Simulation summary

## O vacancy with added F near the interface of amorphous Al₂O₃ on monolayer WSe₂, 1.7 Å into the amorphous Al2O3 from interface 1
r²SCAN+rVV10 results
remark: one site in one model; not checked against measurements
E_bind of F (isolated-atom reference, positive = stable against loss of the atom), same charge +1 with and without the atom: 7.09 eV
E_bind of F (isolated-atom reference, positive = stable against loss of the atom), same charge 0 with and without the atom: 5.55 eV
F binding energy vs. the free atom, positive when bound, EF at the 1L-WSe₂ VBM: 6.99 eV
F binding energy vs. the free atom, positive when bound, EF at the 1L-WSe₂ mid-gap: 6.28 eV
binding energy relative to a free F atom, positive if bound, Fermi level at the conduction-band bottom of 1L WSe₂: 5.58 eV

## CH₃ on Al₃Sc(111) (Al/Sc termination) precovered by N,N′-dimethylacetamidinate at 2.5 per nm², 2.03 nm² cell, Me-amd: N,N'-dimethylacetamidinate
rev-vdW-DF2 results
Bader net charge Q_ads: -0.78 e
change in work function due to adsorption: 0.00 eV
highest adsorbate normal-mode frequency (harmonic approximation): 2975 1/cm

## m-HfO₂, F–Sr complex (F_{O}–Sr_{Hf}), charge 0, spin 1/2, on the O site with 3 Hf at a mean 2.08 Å, about C1 symmetry, nucleus: Hf with 7 O at 2.02 to 2.43 Å, 2.03 Å from the atom with the most spin
DD-PBE0 on HSE06 geometries results
remark: this charge is never the stable one; the isotropic part lacks core polarization
¹⁷⁷Hf isotropic hyperfine parameter a_iso: -23.6 MHz
¹⁷⁷Hf dipolar HFC A_dip (A∥ = A_iso + 2A_dip): -0.91 MHz

## 4H-SiC, O–Sc complex (O_{C}–Sc_{Si}), on the hexagonal site of C and the quasi-cubic site of Si, net spin 0 μB at charge +1 and 1 μB at charge 0
HSE06 results
(+/0) thermodynamic transition level above the valence band edge: 2.50 eV
(+/0) thermodynamic transition level below the conduction band edge: 0.64 eV